amorphous InGaZnO4 of low density (5.24 g/cm³), Zn atom (bonded to 5 O; 3.96 Å from the defect) at interstitial H (charge -1; as H on metal; nearest metals Ga at 1.6 Å, Ga at 2.5 Å, In at 2.7 Å, Ga at 3.2 Å and Ga at 3.8 Å) | r2SCAN (remark: not checked against measurements; a learned potential made the glass; usually not the lowest form at this charge; without the cell's charged background, about 0.2 eV higher per unit of positive charge; with the core hole its sign may differ) | initial-state Zn 1s binding-energy shift (relative to its element's mean in the defect-free film): -0.73 eV | initial-state Zn 1s binding-energy shift (relative to the same atom without the defect): -0.13 eV